AlB2-type TaB2 (space group P6/mmm), Nb substituting for Ta, 1 in 8; TPSS (remark: doubtful: it includes the strain energy of another functional's geometry); substitution energy -0.15 eV
Ti4C3Bi (space group P63/mmc, No. 194); DFT-LDA (remark: doubtful: it includes the strain energy of another functional's geometry); formation energy -0.76 eV per atom
Cs2K2HgSb2 (space group R-3m, No. 166), substitutional Tl on the Hg site, 1 of 4 replaced; DFT (PBEsol); computed widest gap near the Fermi level 0.543 eV; computed gap between filled and empty levels 0.000 eV
RhCo2Ni2Al5(101) (space group P4/mmm, No. 123), 11.2 Å thick; DFT (r2SCAN); net magnetic moment 0.19 μB per atom